Relaxed structures from a DFT study of gaseous SeH(hmds); name: (bis(trimethylsilyl)amido)hydridoselenium

They can include metastable forms and fragments. An ion may have rearranged or come apart. Learned potentials proposed many of the starting structures.

The neutral form of SeH(hmds) (6 C, 19 H, 1 N, 1 Se and 2 Si atoms, singlet), relaxed in ωB97X-D3(BJ):
29
pbc="F F F"
Se -0.267 -1.837 1.703
H -1.711 -2.041 1.481
C -2.043 1.222 1.768
Si -0.271 1.089 1.178
C 0.033 2.459 -0.056
C 0.892 1.344 2.62
N 0 -0.485 0.47
Si 0.38 -1.127 -1.109
C 1.944 -2.149 -1.017
C 0.652 0.236 -2.359
C -1.033 -2.193 -1.718
H -2.265 0.495 2.564
H -2.747 1.049 0.938
H -2.235 2.23 2.17
H -0.656 2.427 -0.912
H 1.064 2.464 -0.438
H -0.131 3.416 0.467
H 0.733 2.341 3.064
H 0.738 0.594 3.409
H 1.942 1.284 2.289
H 2.793 -1.531 -0.684
H 2.191 -2.557 -2.011
H 1.839 -2.993 -0.32
H 0.907 -0.242 -3.319
H -0.245 0.85 -2.523
H 1.485 0.901 -2.089
H -1.188 -3.075 -1.079
H -1.974 -1.619 -1.745
H -0.826 -2.55 -2.74

The cation of SeH(hmds) (6 C, 19 H, 1 N, 1 Se and 2 Si atoms, charge +1, doublet), relaxed in ωB97X-D3(BJ):
29
pbc="F F F"
Se -1.312 -1.649 1.557
H -1.165 -2.857 0.726
C 1.362 1.692 1.058
Si -0.426 1.205 1.074
C -1.097 1.188 2.807
C -1.514 2.201 -0.047
N -0.494 -0.535 0.475
Si 0.374 -1.151 -1.021
C 2.063 -1.633 -0.43
C 0.374 0.224 -2.262
C -0.576 -2.605 -1.686
H 1.814 1.681 0.057
H 1.958 1.047 1.722
H 1.44 2.722 1.442
H -0.516 0.553 3.494
H -2.159 0.906 2.868
H -1.024 2.221 3.188
H -1.614 3.213 0.379
H -1.111 2.306 -1.063
H -2.524 1.768 -0.111
H 2.635 -0.775 -0.05
H 2.629 -2.069 -1.271
H 2.011 -2.395 0.364
H 0.926 -0.135 -3.147
H -0.646 0.474 -2.592
H 0.872 1.14 -1.919
H -0.426 -3.543 -1.13
H -1.655 -2.405 -1.778
H -0.197 -2.791 -2.705

The anion of SeH(hmds) (6 C, 19 H, 1 N, 1 Se and 2 Si atoms, charge -1, doublet), relaxed in ωB97X-D3(BJ):
29
pbc="F F F"
Se -0.915 -2.149 1.831
H -2.298 -2.083 1.357
C -1.93 1.466 2.094
Si -0.402 1.078 1.058
C -0.084 2.639 0.021
C 1.061 0.986 2.255
N -0.622 -0.267 0.082
Si 0.226 -1.053 -1.133
C 1.888 -1.796 -0.616
C 0.643 0.131 -2.559
C -0.775 -2.447 -1.915
H -2.144 0.629 2.776
H -2.807 1.607 1.44
H -1.791 2.384 2.691
H -0.878 2.774 -0.734
H 0.878 2.574 -0.513
H -0.059 3.54 0.659
H 1.161 1.916 2.843
H 0.93 0.144 2.953
H 2.003 0.826 1.703
H 2.553 -1.013 -0.214
H 2.399 -2.275 -1.47
H 1.738 -2.552 0.171
H 1.099 -0.414 -3.405
H -0.266 0.637 -2.925
H 1.352 0.911 -2.236
H -1 -3.218 -1.162
H -1.732 -2.058 -2.302
H -0.227 -2.917 -2.751

The neutral form of Se(hmds) (6 C, 18 H, 1 N, 1 Se and 2 Si atoms, doublet), relaxed in ωB97X-D3(BJ):
28
pbc="F F F"
Se -0.18 -1.824 -2.03
C -1.308 -0.554 2.103
Si 0.015 -1.253 0.981
C 1.715 -0.732 1.563
C -0.109 -3.111 1.021
N -0.209 -0.648 -0.664
Si -0.111 1.031 -1.21
C -1.446 1.37 -2.467
C 1.586 1.323 -1.93
C -0.37 2.191 0.237
H -1.191 0.522 2.293
H -1.266 -1.072 3.076
H -2.309 -0.723 1.677
H 1.899 -1.089 2.59
H 2.49 -1.166 0.91
H 1.843 0.361 1.56
H -1.077 -3.462 0.632
H -0.018 -3.444 2.069
H 0.683 -3.594 0.433
H -1.456 2.443 -2.718
H -2.437 1.106 -2.064
H -1.289 0.798 -3.393
H 1.686 2.362 -2.284
H 1.769 0.651 -2.782
H 2.368 1.142 -1.176
H -1.395 2.127 0.633
H -0.217 3.221 -0.125
H 0.335 2.025 1.064

The cation of Se(hmds) (6 C, 18 H, 1 N, 1 Se and 2 Si atoms, charge +1, triplet), relaxed in ωB97X-D3(BJ):
28
pbc="F F F"
Se -1.236 -1.666 -1.675
C -1.283 -0.651 2.233
Si 0.028 -1.248 1.071
C 1.726 -0.607 1.435
C 0.01 -3.097 0.896
N -0.437 -0.59 -0.593
Si -0.115 1.131 -1.189
C -1.271 1.385 -2.62
C 1.658 1.157 -1.721
C -0.509 2.259 0.224
H -1.278 0.44 2.358
H -1.107 -1.102 3.224
H -2.286 -0.962 1.901
H 2.033 -1.007 2.416
H 2.46 -0.954 0.692
H 1.775 0.488 1.501
H -0.996 -3.502 0.695
H 0.338 -3.537 1.852
H 0.704 -3.456 0.12
H -1.156 2.422 -2.976
H -2.328 1.255 -2.339
H -1.044 0.733 -3.48
H 1.874 2.137 -2.179
H 1.861 0.385 -2.479
H 2.356 1.019 -0.884
H -1.562 2.173 0.533
H -0.348 3.295 -0.117
H 0.133 2.102 1.102

The anion of Se(hmds) (6 C, 18 H, 1 N, 1 Se and 2 Si atoms, charge -1, singlet), relaxed in ωB97X-D3(BJ):
28
pbc="F F F"
Se 0.79 0.495 -2.521
C 0.747 -2.777 -1.064
Si 1.056 -1.206 -0.077
C 2.912 -0.911 0.001
C 0.535 -1.614 1.697
N 0.209 0.129 -0.698
Si -0.966 1.262 -0.225
C -0.315 3.027 -0.239
C -2.507 1.19 -1.3
C -1.571 0.961 1.544
H -0.325 -3.037 -1.041
H 1.034 -2.619 -2.114
H 1.321 -3.625 -0.652
H 3.293 -0.67 -1.003
H 3.441 -1.799 0.388
H 3.135 -0.056 0.662
H -0.533 -1.87 1.769
H 0.737 -0.785 2.393
H 1.115 -2.489 2.039
H -1.102 3.744 0.055
H 0.051 3.281 -1.244
H 0.528 3.127 0.465
H -3.247 1.947 -0.987
H -2.235 1.361 -2.353
H -2.976 0.194 -1.229
H -2.036 -0.03 1.663
H -2.333 1.722 1.787
H -0.759 1.05 2.283
